Computed values

Cu2GeSe3 [Cc], Nd on Cu's site, site 4a at 0 0.08 0, in the growth that favours it most; r²SCAN with HSE06 band edges (remark: further charges may be stable); charge-state +2 formation energy (E_F at the VB maximum): 2.04 eV